DFT results

perovskite SrTiO3 with 3 Nd for Sr and 3 Al for Ti in 8 formula units, one quasi-random cell, stress-free by GGA-PBEsol (remark: not checked against measurements) → energy relative to 0.625 perovskite SrTiO3 + 0.375 perovskite NdAlO3 65.2 meV per formula unit